r²SCAN run on Ni2Pd4Cu3 (I4/mmm) finished: bulk modulus = 181 GPa
HSE06 fit to orders run on K2Ba3Nb2Re2O13 (Cmcm), transition: Néel finished: Curie-Weiss temperature by the fit to orders in HSE06 = -846 K